Calculated properties

| formula | space group | system | functional | computed E$_g$ (direct) [eV] |
|---|---|---|---|---|
| scheelite-type NaO4I | I41/a | -1.5% biaxial strain in the (001) plane | DFT (LDA) | 1.786 |
| MgSnP2 | R3m | - | DFT-HSE06 | 0.441 |